Simulation summary

detailed balance with unit sticking on r2SCAN+rVV10//rev-vdW-DF2 run on HI adsorbed on the (010) surface of NiSi with mixed Ni/Si termination (lattice parameters b < a < c) (remark: the same calculation in rev-vdW-DF2 missed its lab check on binding energies) finished: log10 of the desorption rate constant in s⁻¹ (200 °C) = 10.1, log10 of the desorption rate constant in s⁻¹ (300 °C) = 10.9, log10 of the desorption rate constant in s⁻¹ (400 °C) = 11.4
detailed balance with unit sticking on optB88-vdW//rev-vdW-DF2 run on CH2NH on Co/Si-terminated CoSi(100) (remark: the same calculation in rev-vdW-DF2 missed its lab check on binding energies) finished: log10 of the desorption rate constant in s⁻¹ (200 °C) = -1.6, log10 of the desorption rate constant in s⁻¹ (300 °C) = 1.8, log10 of the desorption rate constant in s⁻¹ (400 °C) = 4.1
detailed balance with unit sticking on optB88-vdW//rev-vdW-DF2 run on SiCl3OCH(CH3)2 adsorbed on C54-TiSi2(111) with Si termination (remark: the same calculation in rev-vdW-DF2 missed its lab check on binding energies) finished: log10 of the desorption rate constant in s⁻¹ (200 °C) = 10.2, log10 of the desorption rate constant in s⁻¹ (300 °C) = 11.3, log10 of the desorption rate constant in s⁻¹ (400 °C) = 12.2
detailed balance with unit sticking on rev-vdW-DF2 run on Si3H8 on tetragonal WSi2(112) with Si termination (remark: this method missed its lab check on binding energies) finished: log10 of the desorption rate constant in s⁻¹ (200 °C) = 11.2, log10 of the desorption rate constant in s⁻¹ (300 °C) = 12.0, log10 of the desorption rate constant in s⁻¹ (400 °C) = 12.6